DFT results

cadmium germanium nitride (CdGeN₂), (112̄0) thin film, ca. 8 Å thick, in the ordered crystal's own setting, outermost Cd sites occupied by Hg by HSEsol => calculated E_gap 0.92 eV
zinc-blende boron monophosphide (F4̄3m) by GGA-PBEsol => calculated E_gap 1.11 eV; vs measured: band gap = 2.0 eV (adamantine, 300 K)
lonsdaleite (carbon) (P6₃/mmc), (101̄0) face, H-capped slab of thickness 4.3 Å by SCC-DFTB+LJ (tight binding) => calculated E_gap 7.81 eV; vs measured: bulk C (diamond, Fd-3m): band gap = 5.47 eV (300 K)
ordered K₂PbPBr₀.₅Cl₀.₅ (Immm) by HSE (remark: doubtful: the step to a band edge, which was taken from another method's bands, may not hold here) => calculated E_gap 0.00 eV